{"formula": "PtZnC4N4", "sg": "P42/mcm", "case": "at 3 GPa", "xc": "MS2", "calculated Eg^dir [eV]": 3.952}
{"formula": "α-AlAgO2", "case": "uniaxial strain ∥ [1-100]: -1.6%", "xc": "hybrid DFT (HSE06)", "calculated Eg^dir [eV]": 4.160, "strain energy Es [meV atom⁻¹]": 2.627, "uniaxial stress (+ tensile, − compressive) [GPa]": -4.652}
{"formula": "hexagonal BaAs", "sg": "P-6m2, #187", "xc": "hybrid DFT (HSE06)", "calculated Eg^dir [eV]": 1.478}
{"formula": "tetragonal CoCsC4O4", "sg": "I-4, #82", "case": "(001) biaxial strain, ε∥ = -1.5%, ε⊥ = 0", "xc": "DFT (r2SCAN)", "calculated Eg^dir [eV]": 4.205}